DFT results

Formula, Case, Functional, Mean length of the stretching bonds [Å]
α-cristobalite SiO2(101) with 4.9 single silanols per nm², "band of the Si-O stretch of OH bonded to Si (mixed with the bend of OH bonded to Si; motion of the slab's own bonds; one mode per cell) at the reacting site before the step Hf-O-H* + Ti(OMe)4 → Hf-O-Ti(OMe)3* + MeOH (earlier: HfCl4 binds at O-H and loses Cl as HCl, then H2O replaces the grafted group's Cl with OH, releasing HCl (three times)), 1.6 nm² cell", GGA-PBEsol, 1.621